DFT results

Q: What does DFT-r2SCAN give for a neutral Cu vacancy in Hf2TiCu4Si4 (C2/m) (33-atom cell, from the pure elements)?
A: The formation energy E_f is 0.62 eV.

Task: estimate the r2SCAN+SOC result for PbSrHfS4 (Cmmm) (remark: doubtful).
Answer: hole effective mass (harmonic mean over directions) 0.996 m0

Q: What does v2-sregTM give for neutral antisite silicon on the rhodium sublattice (SiRh) (5-fold site) in magnesium rhodium silicide (MgRh₆Si₄) (P6̄m2, #187) (33 atoms/cell)?
A: The N(E) within ~0.4 eV of EF is 0.343 states/eV per atom.

Q: What does DFT-HSE06 give for the (100) surface of ZrMoGe (Pnma) (14.0 Å film) (remark: doubtful: it includes the strain energy of another functional's geometry)?
A: The surface energy σ is 2.90 J/m2.

Q: What does SOGGA give for ordered Ta₀.₅Nb₀.₅Sn₂ (I422, #97)?
A: The calculated bandgap is 0.00 eV.

Q: What does OFR2 give for a substitutional silicon impurity at the aluminum site (SiAl) (site 2 of 4) in Hf-Nb-Al compound Hf₃NbAl₈ (Cm, #8) (1 of 24 replaced)?
A: The N(E) within ~0.4 eV of EF is 0.445 states/eV per atom.

Q: What does MACE-MPA-0 (machine-learned potential) give for Pb substituting for Sc in ScAlO3 perovskite (Pnma) (1 in 8)?
A: The energy of substitution is 7.53 eV.

Q: What does DFT-r2SCAN give for Zr2VC (P63/mmc)?
A: The N(E) within ~0.2 eV of EF is 0.770 states/eV per atom, the spin polarization P close to the Fermi level is -5.08 % and the maximum spin magnetic moment on a single atom is 1.933 μB.

Q: What does DFT-PBEsol give for a substitutional cadmium impurity at the antimony site (CdSb) in a sheet of Bi₄Sb₂SeTe₈ (1 of 4 replaced) (remark: doubtful)?
A: The WF is 5.19 eV.

Q: What does DFT-PBEsol give for the (010) surface of NbWPd2Si2 (P21/m) (5.5 Å film)?
A: The N(E) within ~0.2 eV of EF is 0.802 states/eV per atom.

Task: estimate the LAK result for a (110) slab of ordered AgGe₀.₅Si₀.₅S₂ (Pmn2₁, #31) (10.3-Å-thick slab).
Answer: E_vac − E_VBM 5.78 eV

Task: estimate the DFT (LDA) result for a neutral titanium vacancy defect (VTi) (site 1 of 3) in titanium nitride (Ti₅N₂) (P1̄, #2) (28 atoms/cell).
Answer: N(E) within ~0.4 eV of EF 0.855 states/eV per atom

Q: What does BEEF-vdW give for a neutral gallium interstitial (Gaᵢ) in Hf-Co-Ga compound HfCo₂Ga (P6₃/mmc, #194) (32 atoms/cell)?
A: The spin polarization P close to the Fermi level is -18.12 % and the maximum spin magnetic moment on a single atom is 0.820 μB.

Q: What does DFT-PBEsol give for the Zr-Au-Ag compound Zr₄AuAg (P4/mmm, #123)?
A: The N(E) within ~0.4 eV of EF is 0.756 states/eV per atom.

Task: estimate the DFT-r2SCAN result for Ag2HgSiOTeSe2 (Cm).
Answer: electron effective mass 0.15 m0

Q: What does DFT-r2SCAN give for ordered Ga₀.₂Al₀.₈N (I4̄, #82)?
A: The volume per atom is 10.6 Å³ per atom.

Q: What does DFT-PBEsol give for a substitutional silicon impurity at the germanium site (SiGe) in rhodium germanide (Rh₃Ge₂) (P3̄m1, #164) (1 of 12 replaced)?
A: The energy of substitution is -0.81 eV.

Q: What does DFT-PBEsol give for a thin film exposing the (100) face of strontium manganese rhodium germanide (SrMnRhGe₂) (approximately 8 Å thick, with Ti on the outermost Mn sites)?
A: The WF is 3.80 eV.

Task: estimate the DFT-HSE06 result for MnCO₃ (P2/c, #13) (remark: not the ground state).
Answer: minimum distance between any two atoms 1.277 angstrom

Q: What does HSE06@PBE give for ordered GaSe₀.₅S₀.₅ (R3m, #160)?
A: The calculated direct band gap is 2.071 eV.

Q: What does DFT-PBEsol give for neutral boron in an interstitial position (Bᵢ) in Hf-Mo-Ru compound Hf₂MoRu (P4/mmm, #123) (32 atoms/cell)?
A: The N(E) within ~0.4 eV of EF is 0.749 states/eV per atom.

Q: What does DFT-HSE06 give for a (100) slab of V-Ni compound VNi₅ (Cmmm, #65) (7.0-Å-thick slab)?
A: The calculated bandgap is 0.00 eV.

Q: What does DFT-r2SCAN give for the Ru-Co-Rh compound Ru₃Co₃Rh₂ (Pmm2, #25)?
A: The mean Co–neighbor distance (12 nearest neighbors) is 2.611 angstrom.

Q: What does DFT-HSE06 give for a (010) slab of ordered Cd₀.₇₅Zn₀.₂₅Se₀.₇₅Te₀.₂₅ (Cm, #8) (4.3-Å-thick slab)?
A: The calculated bandgap is 3.12 eV.

Task: estimate the DFT (LDA) result for a (110) slab of ordered Sr₀.₅Ca₀.₅O (P4/mmm, #123) (22.3-Å-thick slab).
Answer: E_vac − E_VBM 3.49 eV

Q: What does HISS give for a (101̄0) slab of Pd-Sn compound PdSn (P6₃/mmc, #194) (7.1-Å-thick slab)?
A: The N(E) within ~0.2 eV of EF is 0.375 states/eV per atom.

Task: estimate the DFT-HSE06 result for the Pt-Ni-Al compound Pt₃NiAl₄ (P4/mmm, #123).
Answer: N(E) within ~0.4 eV of EF 0.292 states/eV per atom

Experimentally, undoped SiO2 (phase not stated) has a band gap of 9.0 eV (300 K).
Task: estimate the DD-PBE0 result for a substitutional zinc impurity at the silicon site (ZnSi) (site 1 of 2) in keatite (SiO₂) (1 of 12 replaced) (remark: doubtful).
Answer: calculated largest energy gap near the Fermi level 4.659 eV

Task: estimate the DFT-r2SCAN result for ordered HfZrMo₀.₂₅W₀.₇₅Ir (P4̄3m, #215).
Answer: volume per atom 17.8 Å³ per atom

Q: What does SevenNet-l3i5 (machine-learned potential) give for a substitutional arsenic impurity at the tellurium site (AsTe) in Ag₂SnSe₂Te (Cm, #8) (1 of 6 replaced)?
A: The energy of substitution is 0.42 eV.

Q: What does MS0 give for rubidium rhodium hydride (Rb₃RhH₆) (Fm3̄m, #225)?
A: The electron effective mass is 0.58 m0.

Q: What does DFT-PBEsol give for a neutral Cu-on-Ga antisite in Ca3Cu7Ga2 (C2/m) (36-atom cell, from the pure elements)?
A: The formation energy E_f is 0.54 eV.